Cl2 Gd1 I1 in P2_1/m / DFT-r2SCAN / rigidity modulus: 12 GPa / modulus of elasticity in tension: 29 GPa
Li3LaPd2 in C2/m, (10-1) surface / DFT-r2SCAN / electron work function: 2.90 eV
TaV2C2 in R-3m, dilute W solute / DFT-PBEsol / V-site substitutional solution enthalpy of W: 0.43 eV / solution energy of W on the V site at saturation: 0.46 eV / misfit volume of substitutional tungsten on the vanadium sublattice: 1.9 Å3
In2 Li1 Rh1 in Fm-3m / DFT-r2SCAN / formation enthalpy: -0.50 eV per atom
ordered Mg0.5Cd0.5GeP2 in I-4 / DD-RSH-CAM / bandgap calculated with the DD-RSH-CAM functional: 2.23 eV
Ga1 Ni2 Sc1 in Fm-3m, (331)-oriented surface, treated as non-magnetic / r2SCAN+rVV10 / surface energy per unit area: 1.94 J/m2
2H ε-GaSe / r2SCAN+rVV10 / rigidity modulus: 20 GPa / modulus of elasticity in tension: 49 GPa
Mg3SeS2 in P-3m1 / HSEsol / calculated direct band gap: 3.91 eV / calculated band gap in the presence of spin-orbit coupling: 2.78 eV / density ρ: 3.30 g cm⁻³ / E_compound − E_competing phases: 11 meV atom⁻¹
Se4 Sn3 Sr1 in R-3m, carriers: holes / HSE06 with spin-orbit coupling where it matters, averaged at 300 K, over all directions / average effective mass of holes with the HSE06 hybrid functional: 0.17 m₀
Li1 Zn12 in I4/mmm, (101)-oriented surface / DFT-r2SCAN (remark: on the LiZn4 side of (101), with the saddle 0.21 eV below the gas) / energy barrier for dissociating gaseous H2O on the surface (r²SCAN): 0.00 eV
Ag2InGaSe4 in I-4 / the study of doping limits (r2SCAN, against HSE06's band edges) / p-type Fermi-level pinning energy above the valence-band maximum: -0.02 eV / n-type doping limit below the conduction band minimum: -0.034 eV
Ga7Ti(BF4)8 in P1 / DFT-HSE06 / calculated energy band gap: 1.47 eV
O12 Re1 Sc6 in R-3 / DFT-HSE06 / calculated direct band gap: 1.77 eV
As1 Ba3 P2 in P-62m / r2SCAN+rVV10 / formation enthalpy: -1.25 eV per atom
GdSbTe3 in R3m / r2SCAN+rVV10 / density ρ: 6.52 g cm⁻³ / E_compound − E_competing phases: 36 meV atom⁻¹ / atomization energy per atom: 3.77 eV per atom
inverse spinel MgFe2O4 in Imma, element: O, face: (1 1 0) / r2SCAN+U / energy to create one oxygen vacancy on a crystal facet: 1.81 eV
beta-Ca2SiO4 in P2_1/c / an estimate of Eu²⁺'s light (r2SCAN+U ΔSCF and a learned potential's force constants) / estimated ΔE_Stokes(Eu²⁺): 0.75 eV / estimated FWHM of the Eu²⁺ emission band at 300 K: 346 meV
monoclinic SiAs in C2/m / optB86b-vdW / formation enthalpy: -0.07 eV per atom
Cu1 Hf15 O32 in P1 / PBE0 / density ρ: 10.11 g cm⁻³ / E_compound − E_competing phases: 84 meV atom⁻¹
BiNbO4 in P-1, interstitial Sb / r2SCAN, against HSE06's band edges / donor level below the CBM: 0.79 eV / energy of the defect's acceptor level (E_VBM = 0): 3.06 eV / trap depth of the deepest defect level, relative to the nearest band edge: 1.82 eV
C6 K2 N6 Pt1 in P-31m / DFT-HSE06 / calculated energy band gap: 7.32 eV
Ag3 Rb1 Te2 in C2/m / DFT-HSE06 / calculated direct band gap: 1.00 eV / calculated band gap in the presence of spin-orbit coupling: 0.85 eV
ilmenite-type CdSnO3 / G0W0 from r2SCAN / calculated minimum direct gap minus fundamental gap from G0W0, excluding exciton binding: 0.12 eV
Ca6 O8 Si1 in Fm-3m / DFT-HSE06 / average volume per atom: 13.5 Å3/atom
ordered Hf0.875Ti0.125O2 in P2 / DFT-HSE06 / calculated energy band gap: 5.23 eV
Bi1 P5 in P-1, start: HSE06 / G0W0 from HSE06 / minimum direct G0W0 band gap (HSE06 starting point): 0.35 eV / difference between the lowest direct and fundamental band gaps (E_dir − E_g) from G₀W₀ on top of HSE06: 0.00 eV
Pt1 Rh1 Sr4 in C2/c, (010)-oriented surface / DFT-r2SCAN / r²SCAN adsorption energy of H: -0.564 eV / DFT-r2SCAN CO adsorption energy: -1.37 eV / difference in adsorption energy (H minus CO) at the r2SCAN level: 0.81 eV
Ba1 O8 P2 Sr2 in R3m / DFT-HSE06 / formation enthalpy: -3.00 eV per atom
alpha-TeO2 in P41212, (201) surface / r2SCAN+U+rVV10 / surface energy per unit area: 0.66 J/m2
Ca2HfO4 in Pbam, (130) surface / DFT-r2SCAN / surface energy per unit area: 1.31 J/m2
Bi1 Sc1 Se3 in P2_1/m / an optimally tuned hybrid with spin-orbit coupling / calculated energy band gap: 0.97 eV
Al2 Co3 Sc1 in P-3m1 / DFT-PBEsol / formation enthalpy: -0.54 eV per atom